First-principles data

compound; space group; case; functional; largest O 1s core-level shift between sites in HSE06 [eV]
GaNb3O9; Pmc21, #26; -; HSE06, with a core hole; 0.92
hexagonal La2O3; P-3m1; element: O; HSE06, with a core hole; 0.41
orthorhombic strontium cerium oxide; -; -; HSE06, with a core hole; 0.05